DFT results

| Formula | Case | Theory | Remark | Result |
|---|---|---|---|---|
| aqueous-phase reaction Si(GeH$_{3}$)(SiH$_{3}$)(OH)-SiH$_{3}$ + F⁻ (Si–Si cleavage, SiGe cluster model) | 1 M etchant, 3 more waters treated explicitly, associative channel | r²SCAN-D4/SMD//B3LYP-D4 | this method missed its lab check; in ωB97M-V/SMD it lies below a neighboring minimum, so is no barrier from that side | ΔG(separated reactants → H-transfer TS3) at 25 °C 42.8 kJ mol⁻¹ |
| splitting of Si(CH$_{3}$)(OH)$_{2}$–OSiH$_{3}$ (a cluster mimicking low-k organosilica) at the Si–O bond by HF and H$_{3}$O⁺ acting together in water | reactants plus 3 explicit H2O, preformed etchant complex conc. 1 M, associative mechanism | DLPNO-CCSD(T)/CBS//B3LYP-D4 plus ωB97M-V/SMD solvation | this method missed its lab check; in ωB97M-V/SMD it lies below a neighboring minimum, so is no barrier from that side | free energy of the third transition state (Si-O bond breaking with hydrogen transfer) with respect to the isolated reactants at 25 °C 39.4 kJ mol⁻¹ |
| the aqueous cleavage of the Si-O bond of Si(C3H7)(OH)2-OSiH3 (a cluster model of a low-k film or a silane's monolayer) by HF with H3O⁺ | 3 further explicit waters, etchant at 1 mol/L, its parts already together, associative path | ωB97M-V/SMD//B3LYP-D4 | this method missed its lab check; in ωB97M-V/SMD it lies below a neighboring minimum, so is no barrier from that side | G(TS3, Si-O breaking) − ΣG(isolated reactants) at 25 °C 46.1 kJ mol⁻¹ |
| Si–H bond-breaking reaction of Si(GeH$_{3}$)$_{2}$(SiH$_{3}$)–H, a cluster model for SiGe, with OH⁻(aq) | 1 M etchant, 3 more waters treated explicitly, associative channel | r²SCAN-D4/SMD//B3LYP-D4 | this method missed its lab check; in ωB97M-V/SMD it lies below a neighboring minimum, so is no barrier from that side | ΔG(separated reactants → H-transfer TS3) at 25 °C 45.9 kJ mol⁻¹ |
| aqueous cleavage of the Si-O bond of SiF3-OSi(CH3)3 (a cluster model of a silylated oxide or low-k film) by H3PO4 | 1 M etchant, 3 more waters treated explicitly, associative channel | LC-ωPBE-D3(BJ)/SMD//B3LYP-D4 | this method missed its lab check; in ωB97M-V/SMD it lies below a neighboring minimum, so is no barrier from that side | ΔG(separated reactants → H-transfer TS3) at 25 °C 21.0 kJ mol⁻¹ |
| Si–O bond cleavage in Si(OSiH$_{3}$)(OH)$_{2}$-OSiH$_{3}$ (a cluster model of SiO$_{2}$) by HF in aqueous solution | 1 further explicit water, etchant at 1 mol/L, associative path | ωB97M-V/C-PCM//B3LYP-D4 | this method missed its lab check; in ωB97M-V/SMD it lies below a neighboring minimum, so is no barrier from that side | G(TS3, Si-O breaking) − ΣG(isolated reactants) at 25 °C 37.5 kJ mol⁻¹ |
| Si–O bond cleavage in SiF$_{3}$-OSiF$_{3}$ (a cluster model of SiO$_{2}$) by HF in aqueous solution | 1 M etchant, 3 more waters treated explicitly, associative channel | r²SCAN-D4/SMD//B3LYP-D4 | this method missed its lab check; no saddle was found, so a constrained structure stands in for it | free energy of the third transition state (Si-O bond breaking with hydrogen transfer) with respect to the isolated reactants at 25 °C 2.0 kJ mol⁻¹ |
| silicon nitride wet-etch step in which aqueous HF with HCl breaks the Si-N bond of the model cluster Si(NH$_{2}$)$_{3}$-N(SiH$_{3}$)$_{2}$ | reactants plus 3 explicit H2O, preformed etchant complex conc. 1 M, associative mechanism | PBE0-D3(BJ)/SMD//B3LYP-D4 | this method missed its lab check; in ωB97M-V/SMD it lies below a neighboring minimum, so is no barrier from that side | ΔG(separated reactants → H-transfer TS3) at 25 °C -80.1 kJ mol⁻¹ |
| reaction in water of the OH⁻ anion with the silicon nitride model compound Si(NHSiH$_{3}$)F$_{2}$-NHSiH$_{3}$ to break the Si–N bond | 1 M etchant, 3 more waters treated explicitly, associative channel | ωB97M-V/SMD//B3LYP-D4 | this method missed its lab check; in ωB97M-V/SMD it lies below a neighboring minimum, so is no barrier from that side | free energy of the third transition state (Si-N bond breaking with hydrogen transfer) with respect to the isolated reactants at 25 °C -0.9 kJ mol⁻¹ |
| the aqueous cleavage of the Si-Ge bond of SiH(GeH3)F-GeH3 (a cluster model of SiGe) by F⁻ | 3 further explicit waters, etchant at 1 mol/L, associative path | PBE0-D3(BJ)/SMD//B3LYP-D4 | this method missed its lab check; no saddle was found, so a constrained structure stands in for it | TS3 free energy referenced to the free reactants (Si-O bond making, 25 °C) 51.3 kJ mol⁻¹ |
| neutral aqueous hydrolysis of GeCl$_{2}$(OH)–OGeH$_{3}$ (a cluster mimicking GeO$_{2}$) at the Ge–O bond | model with 3 extra explicit waters, reacting associatively in pure water | PBE0-D3(BJ)/SMD//B3LYP-D4 | this method missed its lab check; in ωB97M-V/SMD it lies below a neighboring minimum, so is no barrier from that side | ΔG(separated reactants → H-transfer TS3) at 25 °C 19.6 kJ mol⁻¹ |
| rupture of the Si–O linkage of SiF$_{3}$-OSi(OH)$_{3}$ (a molecular model of SiO$_{2}$) on attack by HF together with HCl in water | reactants plus 3 explicit H2O, preformed etchant complex conc. 1 M, associative mechanism | ωB97M-V/SMD//B3LYP-D4 | this method missed its lab check; in ωB97M-V/SMD it lies below a neighboring minimum, so is no barrier from that side | ΔG(separated reactants → H-transfer TS3) at 25 °C 13.3 kJ mol⁻¹ |
| aqueous cleavage of the Si-O bond of Si(OH)-O at a corner of the prism Si6O9, on the edge between its two triangles, whose other corners bear H (a cluster model of SiO2) by HF2⁻ | 1 M etchant, 3 more waters treated explicitly, associative channel | PBE0-D3(BJ)/SMD//B3LYP-D4 | this method missed its lab check; in ωB97M-V/SMD it lies below a neighboring minimum, so is no barrier from that side | free energy of the third transition state (Si-O bond breaking with hydrogen transfer) with respect to the isolated reactants at 25 °C 50.4 kJ mol⁻¹ |
| cleavage of the B–O bond in the borosilicate glass model cluster B(OH)F–OSi(OH)$_{3}$ by aqueous HF in the presence of H$_{3}$O⁺ | reactants plus 3 explicit H2O, preformed etchant complex conc. 1 M, associative mechanism | ωB97M-V/SMD//B3LYP-D4 | this method missed its lab check; no saddle was found, so a constrained structure stands in for it | G(TS3, B-O breaking) − ΣG(isolated reactants) at 25 °C 30.6 kJ mol⁻¹ |
| the aqueous cleavage of the Si-N bond of Si(OH)2-NH in the ring Si(OH)2NH(SiH2NH)2 (a cluster model of silicon nitride) by HF with H3O⁺ | 3 further explicit waters, etchant at 1 mol/L, its parts already together, associative path | ωB97M-V/C-PCM//B3LYP-D4 | this method missed its lab check; no saddle was found, so a constrained structure stands in for it | G(TS3, Si-N breaking) − ΣG(isolated reactants) at 25 °C -30.7 kJ mol⁻¹ |
| aqueous cleavage of the Si-O bond of Si(OH)2-O in the ring Si(OH)2O(SiH2O)2 (a cluster model of strained SiO2) by HF with H3O⁺ | reactants plus 3 explicit H2O, preformed etchant complex conc. 1 M, associative mechanism | ωB97M-V/SMD//B3LYP-D4 | this method missed its lab check; in ωB97M-V/SMD it lies below a neighboring minimum, so is no barrier from that side | G(TS3, Si-O breaking) − ΣG(isolated reactants) at 25 °C 38.2 kJ mol⁻¹ |